With DFT-r2SCAN, we obtain for NaLi2BrCl2 in Cmc21 a hydrostatic piezoelectric coefficient of 8.2 pC/N, a least principal strain coefficient in a field along the polar axis of -17.8 pC/N, a largest piezoelectric shear coefficient of 46.3 pC/N and a largest coupling of a shear thickness vibration of 23.4 %.
With DFT-r2SCAN, we obtain for hexagonal potassium hexafluorosilicate in No. 186 a hydrostatic piezoelectric coefficient of 1.8 pC/N, a least principal strain coefficient in a field along the polar axis of -0.7 pC/N, a largest piezoelectric shear coefficient of 1.6 pC/N and a largest coupling of a shear thickness vibration of 0.1 %.
With DFT-r2SCAN, we obtain for MgScAl$_3$SiN$_6$ in No. 4 a hydrostatic piezoelectric coefficient of 2.7 pC/N, a least principal strain coefficient in a field along the polar axis of -4.8 pC/N, a largest piezoelectric shear coefficient of 12.9 pC/N and a largest coupling of a shear thickness vibration of 14.1 %.
With r²SCAN+rVV10, we obtain for NaCaLaN$_2$ (sodium calcium lanthanum nitride) in No. 156 a hydrostatic piezoelectric coefficient of 9.7 pC/N, a least principal strain coefficient in a field along the polar axis of -2.0 pC/N, a largest piezoelectric shear coefficient of 106.2 pC/N and a largest coupling of a shear thickness vibration of 34.5 %.
Calculations on tantalum oxyphosphate in No. 9 with DFT-r2SCAN yield a hydrostatic piezoelectric coefficient of 15.4 pC/N, a largest piezoelectric shear coefficient of 66.6 pC/N and a largest coupling of a shear thickness vibration of 31.1 %.
Calculations on SrCaIBr$_3$ in No. 4 with r²SCAN+rVV10 yield a hydrostatic piezoelectric coefficient of 0.4 pC/N, a least principal strain coefficient in a field along the polar axis of -2.2 pC/N, a largest piezoelectric shear coefficient of 4.7 pC/N and a largest coupling of a shear thickness vibration of 0.3 %.
With DFT-r2SCAN, we obtain for sodium hydroxide in No. 8 a hydrostatic piezoelectric coefficient of 11.5 pC/N, a largest piezoelectric shear coefficient of 25.8 pC/N and a largest coupling of a shear thickness vibration of 15.5 %.
With r²SCAN+rVV10, we obtain for NaMgCl$_3$ (sodium magnesium chloride) in No. 161 a hydrostatic piezoelectric coefficient of 1.0 pC/N, a least principal strain coefficient in a field along the polar axis of -3.0 pC/N, a largest piezoelectric shear coefficient of 7.5 pC/N and a largest coupling of a shear thickness vibration of 1.5 %.
With DFT-r2SCAN, we obtain for strontium lanthanum aluminate in No. 107 a hydrostatic piezoelectric coefficient of 2.3 pC/N, a least principal strain coefficient in a field along the polar axis of -3.3 pC/N, a largest piezoelectric shear coefficient of 10.1 pC/N and a largest coupling of a shear thickness vibration of 4.1 %.
Calculations on magnesium sulfide in No. 186 with DFT-r2SCAN yield a hydrostatic piezoelectric coefficient of 0.4 pC/N, a least principal strain coefficient in a field along the polar axis of -3.8 pC/N, a largest piezoelectric shear coefficient of 11.3 pC/N and a largest coupling of a shear thickness vibration of 5.6 %.
With r²SCAN+rVV10, we obtain for CsGeBrCl$_2$ in No. 144 a hydrostatic piezoelectric coefficient of 30.1 pC/N, a least principal strain coefficient in a field along the polar axis of 6.0 pC/N, a largest piezoelectric shear coefficient of 20.8 pC/N and a largest coupling of a shear thickness vibration of 4.7 %.
Calculations on Sm$_3$SbO$_7$ in No. 38 with DFT-r2SCAN yield a hydrostatic piezoelectric coefficient of 23.5 pC/N, a least principal strain coefficient in a field along the polar axis of -11.2 pC/N, a largest piezoelectric shear coefficient of 41.1 pC/N and a largest coupling of a shear thickness vibration of 27.5 %.
Calculations on NaTaO3 in R3c with DFT-r2SCAN yield a hydrostatic piezoelectric coefficient of 13.6 pC/N, a least principal strain coefficient in a field along the polar axis of -5.7 pC/N, a largest piezoelectric shear coefficient of 46.1 pC/N and a largest coupling of a shear thickness vibration of 15.8 %.
Calculations on K3Ta3O6(BO3)2 in P-62m with DFT-r2SCAN yield a hydrostatic piezoelectric coefficient of 0.0 pC/N, a largest piezoelectric shear coefficient of 3.5 pC/N and a largest coupling of a shear thickness vibration of 0.7 %.
With DFT-r2SCAN, we obtain for holmium aluminum borate in No. 155 a hydrostatic piezoelectric coefficient of 0.0 pC/N, a largest piezoelectric shear coefficient of 12.3 pC/N and a largest coupling of a shear thickness vibration of 10.6 %.
With DFT-r2SCAN, we obtain for Sm3AgSnS7 in P63 a hydrostatic piezoelectric coefficient of 14.0 pC/N, a largest piezoelectric shear coefficient of 76.2 pC/N and a largest coupling of a shear thickness vibration of 19.9 %.
With DFT-r2SCAN, we obtain for Na$_2$Li$_4$Br$_3$Cl$_3$ in No. 1 a hydrostatic piezoelectric coefficient of 14.0 pC/N, a largest piezoelectric shear coefficient of 70.3 pC/N and a largest coupling of a shear thickness vibration of 33.0 %.
Calculations on zinc blende magnesium selenide in No. 216 with r²SCAN+rVV10 yield a hydrostatic piezoelectric coefficient of 0.0 pC/N, a largest piezoelectric shear coefficient of 9.5 pC/N and a largest coupling of a shear thickness vibration of 3.8 %.
With DFT-r2SCAN, we obtain for CuScSe$_2$ (copper scandium selenide) in No. 156 a hydrostatic piezoelectric coefficient of 2.0 pC/N, a least principal strain coefficient in a field along the polar axis of 0.6 pC/N, a largest piezoelectric shear coefficient of 10.4 pC/N and a largest coupling of a shear thickness vibration of 1.6 %.
Calculations on Li$_2$HF in No. 26 with DFT-r2SCAN yield a hydrostatic piezoelectric coefficient of 9.0 pC/N, a least principal strain coefficient in a field along the polar axis of -18.7 pC/N, a largest piezoelectric shear coefficient of 50.9 pC/N and a largest coupling of a shear thickness vibration of 37.0 %.